{"compound": "Sr2IrZn", "space_group": "R3m", "method": "r2SCAN+rVV10", "density of electronic states at ε_F [per eV per atom]": 0.83}
{"compound": "thallium plutonium tin telluride Tl₂PuSnTe₄", "space_group": "P2/m", "method": "r2SCAN+rVV10", "density of electronic states at ε_F [per eV per atom]": 0.54}
{"compound": "yttrium tin antimonide Y₁₀Sn₃Sb₃", "space_group": "P-62m", "method": "r2SCAN", "density of electronic states at ε_F [per eV per atom]": 0.64}
{"compound": "Cu-Ag-Zn compound Cu₃AgZn₂", "space_group": "C2/m", "method": "r2SCAN", "density of electronic states at ε_F [per eV per atom]": 0.25}
{"compound": "Ba₂GaTeSe₅", "space_group": "Cmc2₁", "method": "r2SCAN+rVV10", "density of electronic states at ε_F [per eV per atom]": 0.065}
{"compound": "zirconium copper carbide Zr₆CuC₄", "space_group": "Cmcm", "method": "r2SCAN", "density of electronic states at ε_F [per eV per atom]": 0.38}
{"compound": "zinc palladium gold oxide ZnPd₂AuO₆", "space_group": "Cmmm", "method": "r2SCAN", "density of electronic states at ε_F [per eV per atom]": 0.12}
{"compound": "zirconium nickel arsenide Zr₃Ni₇As₄", "space_group": "C2/m", "method": "r2SCAN", "density of electronic states at ε_F [per eV per atom]": 0.53}
{"compound": "Ti₃SiC", "space_group": "Cmcm", "method": "r2SCAN", "density of electronic states at ε_F [per eV per atom]": 0.61}
{"compound": "FeGeAsO", "space_group": "P4/nmm", "method": "r2SCAN+rVV10", "density of electronic states at ε_F [per eV per atom]": 0.25}
{"compound": "calcium iron iridium germanide Ca₂FeIr₃Ge₄", "space_group": "P-4m2", "method": "r2SCAN", "density of electronic states at ε_F [per eV per atom]": 0.51}
{"compound": "Ni-V-Ga compound Ni₂VGa", "space_group": "I4/mmm", "method": "r2SCAN", "density of electronic states at ε_F [per eV per atom]": 0.54}
{"compound": "neodymium rhodium germanide NdRhGe", "space_group": "Pnma", "method": "r2SCAN", "density of electronic states at ε_F [per eV per atom]": 0.57}
{"compound": "ordered Zr₀.₈Ti₀.₂N", "space_group": "I4/m", "method": "r2SCAN", "density of electronic states at ε_F [per eV per atom]": 0.37}
{"compound": "lanthanum iridium telluride La₂Ir₂Te", "space_group": "P6₃/mmc", "method": "r2SCAN+rVV10", "density of electronic states at ε_F [per eV per atom]": 0.27}
{"compound": "lanthanum hafnium selenide LaHfSe₃", "space_group": "C2/m", "method": "r2SCAN+rVV10", "density of electronic states at ε_F [per eV per atom]": 0.35}
{"compound": "Ca3Zn2Ga2", "space_group": "Pbcm", "method": "r2SCAN", "density of electronic states at ε_F [per eV per atom]": 0.36}
{"compound": "strontium nickel silver phosphide Sr₂NiAgP₂", "space_group": "P-6m2", "method": "r2SCAN", "density of electronic states at ε_F [per eV per atom]": 0.34}
{"compound": "Mg-Zn-In compound MgZn₂In", "space_group": "Amm2", "method": "r2SCAN", "density of electronic states at ε_F [per eV per atom]": 0.27}
{"compound": "Nb3S4", "space_group": "C2/m", "method": "r2SCAN", "density of electronic states at ε_F [per eV per atom]": 0.16}
{"compound": "SrNiAs", "space_group": "P63/mmc", "method": "r2SCAN", "density of electronic states at ε_F [per eV per atom]": 0.69}
{"compound": "yttrium titanium phosphide YTiP", "space_group": "Pnma", "method": "r2SCAN", "density of electronic states at ε_F [per eV per atom]": 0.13}
{"compound": "La-Mg-Ru compound LaMg₂Ru", "space_group": "Cmcm", "method": "r2SCAN", "density of electronic states at ε_F [per eV per atom]": 0.77}
{"compound": "scandium gold aluminum germanide Sc₃AuAl₃Ge₂", "space_group": "P-62m", "method": "r2SCAN", "density of electronic states at ε_F [per eV per atom]": 0.60}
{"compound": "Au-Ga compound AuGa", "space_group": "Cmcm", "method": "r2SCAN", "density of electronic states at ε_F [per eV per atom]": 0.30}
{"compound": "Y4Pd", "space_group": "I-42d", "method": "r2SCAN", "density of electronic states at ε_F [per eV per atom]": 0.91}
{"compound": "La-Cu-Ga compound LaCuGa₄", "space_group": "Cmcm", "method": "r2SCAN", "density of electronic states at ε_F [per eV per atom]": 0.33}
{"compound": "Sm-Zn-Ga compound SmZnGa", "space_group": "P6₃/mmc", "method": "r2SCAN", "density of electronic states at ε_F [per eV per atom]": 0.39}
{"compound": "scandium bismuth telluride Sc₂BiTe", "space_group": "Pbcm", "method": "r2SCAN+rVV10", "density of electronic states at ε_F [per eV per atom]": 0.49}
{"compound": "AgIn2", "space_group": "I41/amd", "method": "r2SCAN", "density of electronic states at ε_F [per eV per atom]": 0.37}
{"compound": "yttrium gallium germanide Y₁₂Ga₉Ge₁₁", "space_group": "Amm2", "method": "r2SCAN", "density of electronic states at ε_F [per eV per atom]": 0.28}
{"compound": "niobium tungsten gallium carbide Nb₄W₂Ga₃C₃", "space_group": "C2/c", "method": "r2SCAN", "density of electronic states at ε_F [per eV per atom]": 0.39}